Simulation summary

formula & symmetry & method & enthalpy of formation [eV/atom] \\
\hline
hexagonal KCa(CO$_3$)F & P-6m2, hexagonal & r2SCAN meta-GGA & -2.62 \\
tetragonal ZrSiTe & P4/nmm, tetragonal & rev-vdW-DF2 & -0.83 \\
Hf2Te & P63/mmc & r2SCAN meta-GGA & -0.50 \\
PbCuAsO4 & P-1 & HSEsol & -1.19 \\
Sm2Ir2Cu & Immm & r2SCAN meta-GGA & -0.66 \\
B2 ScCd & Pm-3m, cubic & r2SCAN meta-GGA & -0.33 \\
double perovskite Ba$_2$MgMoO$_6$ & - & r2SCAN+rVV10 & -2.96 \\
rhombohedral KNdO$_2$ & R-3m, rhombohedral & r2SCAN meta-GGA & -2.85 \\
tetragonal HfZnAl$_2$ & P4/mmm, tetragonal & r2SCAN meta-GGA & -0.43 \\
tetragonal GaCrTeO$_6$ & P4$_2$nm, tetragonal & r2SCAN meta-GGA & -1.79 \\
trigonal Rb$_2$IrN$_2$ & P-3m1, trigonal & r2SCAN meta-GGA & -0.10 \\
cubic ScTi$_3$N$_4$ & Pm-3m, cubic & r2SCAN meta-GGA & -1.97 \\
orthorhombic MgNi$_5$As$_2$ & Immm, orthorhombic & r2SCAN meta-GGA & -0.25 \\
orthorhombic Li$_6$Fe$_2$O$_7$ & P2$_1$2$_1$2, orthorhombic & r2SCAN+U & -1.79 \\
tetragonal V$_8$Be & I4/mmm, tetragonal & r2SCAN meta-GGA & 0.00 \\
chalcopyrite BeGeP$_2$ & - & r2SCAN meta-GGA & -0.34 \\